First-principles data

MgO (Fm-3m), Pd on Mg's site, charge +1, spin 1/2, about D4h symmetry
functional: DD-PBE0 on HSE06 geometries
integrated spin density summed over all Mg sites: 0.01 electrons
integrated spin density summed over all O sites: 0.36 electrons
integrated spin density summed over all Pd sites: 0.63 electrons